Calculated properties

DFT-r2SCAN run on Hf0.5Zr0.5O2:Al,Y (P21/c monoclinic), Al on 6.25% and Y on 6.25% of cation sites, compensating vacancies on 3.12% of O sites, stress-free, one quasi-random Hf14Zr14Al2Y2O62 cell (remark: not checked against measurements) finished: calculated E_gap (counting any defect levels) = 4.16 eV
RPBE//r2SCAN+rVV10 run on α-AlF3(01-12) at its fivefold site, ligand transfer F* + BCl3 → Cl* + BFCl2, which hands Cl to a top Al atom (originally bonded to 5 F), 1.92 nm² cell (remark: not checked against measurements; the ligand ends on another atom) finished: overall reaction energy, separated reactants to separated products = -0.12 eV, product desorption energy = -0.75 eV
PBEsol on HSE06 geometries run on wurtzite ZnO [P63mc], F on O's site next to a vacancy of Zn, charge 0, spin 1/2, about C1 symmetry, nucleus: O with 4 Zn at 1.96 to 1.99 Å, 3.02 Å from the atom with the most spin finished: ¹⁷O Fermi contact term = -0.52 MHz, electron–nuclear dipolar coupling constant T for ¹⁷O (A∥ = A_iso + 2T) = -6.04 MHz, ¹⁷O nuclear quadrupole coupling e²Qq/h = -0.61 MHz, net spin within the atom's Voronoi cell = 0.035 electrons
PBE0-D3(BJ) run on gaseous SnCl4(OH2) finished: dipole moment = 3.92 D, HOMO level = -9.10 eV, calculated ε_LUMO − ε_HOMO = 6.13 eV, ZPE = 78.0 kJ mol⁻¹, S°(298 K) = 436 J/(mol K), wavenumber of the strongest IR-active mode in the harmonic approximation = 476 cm-1
DFT-r2SCAN run on polar orthorhombic (Pca21) HfO2 with La on 6.25% of the cation sites and compensating vacancies on 1.56% of the O sites, stress-free, one quasi-random Hf30La2O63 cell, single domain, axis 1 the long one and 3 along the polarization as counted from fluorite (remark: not checked against measurements) finished: elastic constant C44 = 90 GPa, elastic constant C55 = 78 GPa, elastic constant C66 = 115 GPa
DFT-r2SCAN run on low-density non-crystalline InGaZnO4 (mass density 5.24 g/cm³), Zn atom (bonded to 4 O at 1.91 to 2.09 Å), defect-free, quenched sample 1 (remark: such values missed their lab check; a learned potential made the glass) finished: zinc-67 quadrupolar coupling C_Q = -16.7 MHz, quadrupolar asymmetry = 0.86
PBE0-D3(BJ)//ωB97X-D3(BJ) run on ion-pair production in the gas phase (e + NiCl(OH) → Ni(OH)⁺ + Cl⁻ + e) (remark: not checked against measurements) finished: thermochemical threshold Eth(0 K) = 9.04 eV
r2SCAN+rVV10 run on clean RuAl(110), surface Al atom (bonded to 6 Ru and 3 Al, and to Cl of the adsorbate; level with the adsorbate-free surface's top heavy atom) beside reacted SiMe3Cl (split into C2H6Si (on Ru), CH3 (on Ru) and Cl (on Al and Ru)), coverage 1.00 per nm² (remark: other products may be lower) finished: minimum bond distance r_min(Al–Ru) = 2.53 angstrom, maximum bond distance r_max(Al–Ru) = 2.68 angstrom, lower end of the Al–Al bond-length range = 2.91 angstrom, Al-Al bond length (max) = 2.99 angstrom, distance from surface Al to the bonded Cl atom of the adsorbate = 2.47 angstrom